Simulation summary

[r2SCAN+rVV10] NaLiTlCl3 in P2_1/m: modulus of the lithium nuclear quadrupole coupling e²Qq/h = 0.048 MHz, maximum lithium nuclear quadrupole resonance (NQR) frequency = 0.024 MHz, Vzz(Tl) = 5.05 ×10²¹ V/m², thallium electric field gradient (EFG) asymmetry parameter = 0.80
[r²SCAN] MgRuRh6 in P4/mmm: modulus of the ruthenium nuclear quadrupole coupling e²Qq/h = 4.28 MHz, maximum ruthenium nuclear quadrupole resonance (NQR) frequency = 1.28 MHz